DFT results

When antimonyl bromide (SbOBr) in Pnma, orthorhombic is calculated with PET-OMat-S+D3(BJ) (machine-learned potential), the V/N is 21.0 Å^3/atom.

We ran DFT (PBE) on GaGe₃Ni₂ in C222₁, orthorhombic and found that its V/N is 15.0 Å^3/atom.